Simulation summary

## C40 CrSi2 (space group P6222)
RPA@r2SCAN results
ΔEf: -0.27 eV per atom
measured: formation enthalpy -0.267 eV/atom (298 K)

## HfZr2TiN4 (space group Pmmm)
r²SCAN results
ΔEf: -1.95 eV per atom

## B5N3PAs (space group Imm2)
GGA-PBEsol results
ΔEf: -0.37 eV per atom

## As1 Ba1 Na1 (space group F-43m)
PET-OMat-S (machine-learned potential) results
ΔEf: -0.82 eV per atom